Q: What does HSE06 ΔSCF on r2SCAN+rVV10 geometries give for an N atom (bonded to 2 C and Si, and to Zn of the surface) of intact adsorbed SiMe3(NMe2) on bare zinc-blende ZnS(110) (coverage 0.82 per nm²) (remark: its lab check passed, but had no case like this)?
A: The core-level N 1s binding energy (from the vacuum level of the adsorbate-free surface, calibrated to one measured line) is 404.61 eV.

Task: estimate the HSE06 result for a pair made of Sr on the Hf site and N on the O site (SrHf–NO) in HZO (HfZrO4) (space group Pc) (polar orthorhombic phase, Hf and Zr in alternate (001) planes, charge 0, spin 1/2, on the O site with 2 Hf and 1 Zr at a mean 2.11 Å, about C1 symmetry, nucleus: Zr with 6 O at 1.99 to 2.26 Å and 1 N at 2.19 Å, 2.19 Å from the atom with the most spin) (remark: the isotropic part is numerically unsure by about 3 MHz; the isotropic part lacks core polarization).
Answer: isotropic ⁹¹Zr hyperfine coupling a 8.62 MHz

Q: What does HSE06 give for Tc on the Si site (TcSi) in beta-silicon nitride (charge 0, spin 1/2, about Cs symmetry)?
A: The net spin on all the N atoms is 0.23 electrons, the net spin on all the Si atoms is 0.03 electrons and the net spin on all the Tc atoms is 0.74 electrons.

Task: estimate the PBEsol ΔSCF on HSE06 geometries result for a C atom (bonded to 2 H at 1.09 to 1.10 Å and 2 Si at 1.91 to 1.97 Å; bonded to the added H; 1.3 Å into the amorphous SiO2 from the interface at the Si face (0001) of 4H-SiC) at interstitial H (charge -1; 1.5 Å into the amorphous SiO2 from the interface at the Si face (0001) of 4H-SiC) in a stack of nitrided SiO2/4H-SiC (polar faces) (remark: atoms' shifts narrowly missed their lab check; one small model of the interface; includes a wider rearrangement of the stack; atoms move off their sites).
Answer: core-level C 1s binding-energy shift (relative to the same atom without the defect) -0.63 eV, initial-state part of the C 1s shift (relative to the same atom without the defect) -1.42 eV and final-state (screening) part of the C 1s shift (relative to the same atom without the defect) 0.79 eV

Q: What does rev-vdW-DF2 give for the reaction SiH2Cl2* → SiH2Cl* + Cl* on Si-terminated tetragonal WSi2(112) precovered with 4.8 CH3 per nm² (1.24 nm² cell) (remark: the barrier may be too high, as the path starts above the reactants' lowest state; the layer rearranges into a higher form than its reference, and a lower one may exist)?
A: The Si-Cl distance in the transition state (breaking bond) is 2.19 Å, the magnitude of the transition state's imaginary frequency (rigid slab) is 107 cm-1, the net Bader charge on the adsorbate in the transition state is -0.38 e and the zero-point correction to the forward barrier is -0.03 eV.

Q: What does HISS give for Mo on Al's site near the interface of amorphous Al2O3 on monolayer MoS2 (5.0 Å into the amorphous Al2O3 from interface 1, at a site bonded to 4 O) (remark: one site in one model; one charge is only metastable; the glass itself may hold the carrier; includes a wider rearrangement of the stack; not converged with the cell's size; the same calculation in HSE06 missed its lab check)?
A: The transition level above valence band of monolayer MoS2 (+3/+2) is -0.31 eV.

Q: What does r2SCAN on HSE06 geometries give for a pair made of Zn on the Ga site and Mg on the Ga site (ZnGa–MgGa) in zincblende gallium phosphide (charge -1, spin 1/2, about Cs symmetry, nucleus: Zn with 4 P at 2.34 to 2.40 Å, part of the defect, 2.36 Å from the atom with the most spin) (remark: probably depends on the cell's size)?
A: The quadrupole coupling eQVzz/h of ⁶⁷Zn is 13.1 MHz and the net spin on the atom (in its Voronoi cell) is 0.027 electrons.

Task: estimate the HSE06 ΔSCF on r2SCAN+rVV10 geometries result for an N atom (in C5H13InNO; bonded to 3 C) of the adsorbed product of the step O-InMe(dmp)* + H2O → O-In(OH)(dmp)* + CH4 (earlier: InMe2(dmp) binds at O-H and loses Me as CH4; dmp = 3-dimethylaminopropyl) on hydroxyl-terminated wurtzite ZnO(0001) with bridging OH at a surface density of 5.6 nm⁻² (coverage 0.92 per nm²) (remark: its lab check passed, but had no case like this; the slab has an unscreened polarization field; the slab's own field lowers the top's lines by roughly 0.2 eV against the substrate's; the product may have lower forms).
Answer: core-level N 1s binding energy (from the vacuum level of the adsorbate-free surface, calibrated to one measured line) 403.20 eV

Task: estimate the r2SCAN + T-matrix and Boltzmann transport result for Sb on the Se site (SbSe) in zincblende zinc selenide (charge -1, no free-carrier scattering, 1e20 defects/cm³) (remark: this method missed its lab check on dopants that give free carriers; the defect's scattering is probably a little low; the change in the bonds probably reaches beyond the atoms calculated).
Answer: mean phonon-defect scattering rate (0.5 THz) 0.019 ns⁻¹, mean phonon-defect scattering rate (1 THz) 0.55 ns⁻¹, mean phonon-defect scattering rate (1.5 THz) 10 ns⁻¹, mean phonon-defect scattering rate (2 THz) 45 ns⁻¹ and mean phonon-defect scattering rate (3 THz) 36 ns⁻¹

Task: estimate the r2SCAN result for cubic BN (F-43m) with Mg on 6.25% of the B sites (5.3×10²¹ cm⁻³) (periodic array of neutral dopants, at the undoped r2SCAN lattice, site symmetry -43m) (remark: not checked against measurements; the moment in the relaxation may come from a coarse k-mesh).
Answer: magnetic moment per dopant 0.97 μB

Task: estimate the rev-vdW-DF2//r2SCAN+rVV10 result for the etch step Cl(g) → Cl (on its neighbour Si), with none of the surface's bonds parted (the first reaction of Cl• near the Si-Si back bond of (*O)(*Si)(*SiCl)SiCl; O inserted in one of its back bonds) on mono-Cl-terminated Si(100)-(2×1) (one Cl bonded to each dimer atom) (1.18 nm² cell) (remark: r2SCAN+rVV10 missed its lab check on barriers; another bond may react more easily; its electronic state is in doubt; semilocal DFT tends to lower or remove radicals' barriers; the etchant has already bound at the start; the path was followed in a higher electronic state; the saddle may be that of another motion; without the halogen atom's spin-orbit coupling).
Answer: transition-state energy (relative to the separated reactants) -1.57 eV

Q: What does HSE06 on r2SCAN+rVV10 geometries give for layered hexagonal phase of AlN with an yttrium cation fraction of 8.33%, constrained to stay flat (clamped to the wurtzite phase's (0001) plane at 0% biaxial strain, one quasi-random Al44Y4N48 cell) (remark: not checked against measurements)?
A: The highest filled level relative to the wurtzite film's (aligned at the anions) is 1.24 eV and the lowest empty level relative to the wurtzite film's (aligned at the anions) is 0.10 eV.

Task: estimate the DD-r2SCAN result for a pair made of Zn on the Ga site and Fe on the Ga site (ZnGa–FeGa) in α-gallium nitride (net spin 4 μB at charge 0 and 5 μB at charge -1, in a metastable form at charge 0).
Answer: mass-weighted displacement ΔQ between the charge states (0/-1) 1.19 amu^½ Å and largest displacement of an atom between the charge states (0/-1) 0.08 Å

Task: estimate the rev-vdW-DF2 result for the surface reaction MoBr4* + SiH3* ⟶ MoBr3* + SiH3Br* on the Si-terminated Mo5Si3(110) slab (remark: this method puts whole depositions too far uphill).
Answer: reaction energy (each species adsorbed separately) -1.19 eV

Q: What does HSE06 give for S on N's site next to Zr on Al's site in wurtzite AlN (space group P63mc) (charge -1, spin 1/2, about C1 symmetry, nucleus: Al with 3 N at 1.85 to 1.87 Å and 1 S at 2.18 Å, 3.77 Å from the atom with the most spin) (remark: the ground state is unsure; the isotropic part lacks core polarization)?
A: The isotropic ²⁷Al hyperfine coupling a is 20.7 MHz and the axial ²⁷Al hyperfine coupling b (A∥ = a + 2b) is 1.97 MHz.

Task: estimate the PBEsol ΔSCF on HSE06 geometries result for a Zn atom (bonded to 4 O at 1.92 to 2.26 Å; 2.6 Å from the defect's centre; 0.9 Å into the amorphous In3GaZn2O8 from the interface) at an O vacancy (charge +2; 0.4 Å into the amorphous Al2O3 from the interface) in a stack of amorphous Al2O3 on an amorphous In3GaZn2O8 substrate (remark: atoms' shifts narrowly missed their lab check; one small model of the interface; includes a wider rearrangement of the stack).
Answer: core-level Zn 2p binding-energy shift (relative to the mean line inside the amorphous In3GaZn2O8 without the defect) 0.87 eV, initial-state part of the Zn 2p shift (relative to the mean line inside the amorphous In3GaZn2O8 without the defect) 0.55 eV and final-state (screening) part of the Zn 2p shift (relative to the mean line inside the amorphous In3GaZn2O8 without the defect) 0.32 eV

Task: estimate the r2SCAN with semicore states result for an In atom (bonded to 5 O at 2.07 to 2.26 Å) in amorphous In2O3 (defect-free, quenched sample 5) (remark: such values missed their lab check, which had only other elements; a learned potential made the glass).
Answer: quadrupole coupling C_Q of ¹¹⁵In 308 MHz

Task: estimate the HSE06 on r2SCAN geometries result for an O atom (bonded to 1 In and 3 Zn; 4.00 Å from the defect) at interstitial H (charge -1; as H on metal; nearest metals Zn at 1.7 Å, In at 2.0 Å, Zn at 2.8 Å, In at 3.3 Å and Zn at 3.4 Å) in amorphous multicomponent oxide with In, Ga and Zn cations in a mole ratio of 1:1:4 (remark: such values missed their lab check; a learned potential made the glass; usually not the lowest form at this charge).
Answer: quadrupole coupling C_Q of ¹⁷O -3.07 MHz

Task: estimate the r2SCAN with HSE06 band edges result for Ag on the Ga site (AgGa) in luzonite-type AlGa3As4 (an ordered alloy).
Answer: highest stable charge 0.00 e and lowest stable charge -2 e

Q: What does r2SCAN give for wurtzite CdS (P63mc) with I on 2.78% of the S sites (5.5×10²⁰ cm⁻³) (periodic array of neutral dopants, at the undoped r2SCAN+rVV10 lattice, no spin-orbit coupling) (remark: the same calculation in HSE06 missed its lab check)?
A: The calculated change in the band gap on doping (between the host-like band edges) is -0.002 eV.

Task: estimate the r2SCAN with half a core hole result for an O atom (of a hydroxyl; neighbours In at 2.20 Å (which has 6 O), In at 2.23 Å (6 O), In at 2.29 Å (6 O); H at 0.995 Å; 1.0 Å from the defect) at interstitial H (charge +1; as a hydroxyl; nearest metals In at 2.6 Å, In at 2.7 Å, In at 2.7 Å, In at 2.8 Å and In at 3.0 Å) in amorphous oxide of In and Zn in the atomic ratio 5:1 (1 eV broadening, energy scale calibrated to ZnO's measured peak) (remark: such values missed their lab check; a learned potential made the glass).
Answer: onset of the O K-edge absorption (where the cross-section reaches 0.25 Mb) 533.40 eV, centroid of the O K-edge absorption (over 528 to 548 eV) 539.77 eV, peak energy of the O K-edge absorption (1st of 2 peaks) 535.2 eV and peak energy of the O K-edge absorption (2nd of 2 peaks) 539.8 eV

Task: estimate the r2SCAN molecular dynamics result for the recoil ejection of HfBr from the surface of reconstructed bare m-HfO2 (001), with O swapped for 2 Br at 0.9 nm⁻² (kick along the outward normal to the group HfBr as a whole with ligands that it shared with its neighbours, which has 5 Hf-O and 2 Br-Hf bonds to the surface and whose Hf lies 1.92 Å below the highest atom, 1.06 nm² cell at 0 K, one trajectory after a recoil of 20.49 eV, the departing fragment being the kicked atoms with any ligands that hung on them, less any that have broken away).
Answer: kinetic energy of the departing fragment along the normal (at 115.91 fs) 6.18 eV, kinetic energy of the departing fragment along the normal (at 140.32 fs) 5.08 eV, kinetic energy of the departing fragment along the normal (at 167.04 fs) 4.07 eV, kinetic energy of the departing fragment along the normal (at 197.45 fs) 2.83 eV, kinetic energy of the departing fragment along the normal (at 236.13 fs) 1.80 eV and kinetic energy of the departing fragment along the normal (at 278.13 fs) 1.49 eV

Q: What does PBEsol ΔSCF on r2SCAN+rVV10 geometries give for a C atom (bonded to 3 H and N; one of 8 alike) of intact adsorbed Sn(NMe2)4 on bare Cu(111) (coverage 0.67 per nm²) (remark: its lab check passed, but had no case like this; partly dissociated, with a bond stretched by over 18%; at best metastable, as a reacted form is lower; a charge-transfer final state, so the main line may lie higher)?
A: The core-level C 1s binding energy (from the Fermi level, calibrated to one measured line) is 285.18 eV.

Task: estimate the HSE06 result for Hf on the Al site (HfAl) in theta-alumina (charge 0, spin 1/2, on the Al site with 6 O at a mean 1.93 Å, about Cs symmetry, nucleus: O with 3 Al at 1.78 to 1.84 Å, 3.15 Å from the atom with the most spin).
Answer: net p spin on the atom (in its PAW sphere) 0.040 electrons

Q: What does RPBE//r2SCAN+rVV10 give for the removal of one surface atom as SiS(g) on initially bare 4H-SiC(11-20) after adsorption of 14.9 S per nm² (1.07 nm² cell) (remark: not checked against measurements; a rebuilt layer, which a real surface needn't reach; an upper bound)?
A: The removal energy (at the easiest site found, with any ligands taken from the surface) is 3.21 eV.

Task: estimate the RPBE result for the clean RuAl(110) surface with an adsorbed Ta_6 cluster (unreacted with the surface) (remark: the same calculation in r2SCAN+rVV10 missed its lab check).
Answer: energy of the heaped or upright form less the flat-lying form 0.27 eV

Task: estimate the PBE0-D3(BJ)//ωB97X-D3(BJ) result for the gas-phase electron-impact dissociative ionization e + PH2(NiPr2) → PH2⁺ + NiPr2 + 2e (remark: not checked against measurements).
Answer: thermochemical threshold energy at 0 K 12.61 eV

Task: estimate the DD-PBE0 on r2SCAN geometries result for an extra Rh atom in silicon-rich hydrogenated amorphous silicon nitride (SiN:H) with 13% H (charge +3, Fermi level at mid-gap, mean over cells' lowest sites) (remark: not checked against measurements; the glass is a bond-switching model).
Answer: solution energy (against a free Rh atom) -0.35 eV

Task: estimate the optB88-vdW//rev-vdW-DF2 result for Ir(C2H4)2(acetylacetonate) adsorbed on the Ir(211) surface pre-covered by 7.7 NH species per nm² (1.82 nm² cell, acac: acetylacetonate) (remark: the same calculation in rev-vdW-DF2 missed its lab check on clean surfaces; it may split as it lands; it binds differently on the clean surface).
Answer: change in adsorption energy from the clean surface (positive if weaker) 1.42 eV

Q: What does r2SCAN give for an interstitial Au atom in organosilicate glass (SiCOH) with 25% CH2 bridges (charge 0, mean over cells) (remark: the glass is a bond-switching model)?
A: The Bader charge of Au (at the start of migration) is -0.15 e, the net spin moment (at the start of migration) is 1 μB, the distance from Au to its nearest atom (at the start of migration) is 2.37 Å and the strain energy of the glass (at the start of migration) is 1.37 eV.

Task: estimate the PBEsol on r2SCAN geometries result for Ge_Ru substitutional defect in amorphous Ru70Ta30 (mean over sites) (remark: not checked against measurements; a learned potential made the glass).
Answer: substitution energy (against bulk Ge and bulk Ru) -0.58 eV

Q: What does HSE06 give for C on N's site next to interstitial H in BN (space group F-43m) (charge -1, spin 1/2, about Cs symmetry, nucleus: N with 4 B at 1.54 to 1.58 Å, 3.65 Å from the atom with the most spin) (remark: this charge is never the stable one)?
A: The net p spin on the atom (in its PAW sphere) is 0.008 electrons.